Task: estimate the DFT (r2SCAN) result for rhombohedral Hf3Zr3N2 in R32 (under 9 GPa).
Answer: lattice constant a 5.507 Å, lattice constant c 15.36 Å, density 10.34 g/cm³, mean distance to the nearest neighbour 2.209 Å, shortest distance from Hf to its first shell of neighbours 2.190 Å and longest distance from Hf to its first shell of neighbours 2.190 Å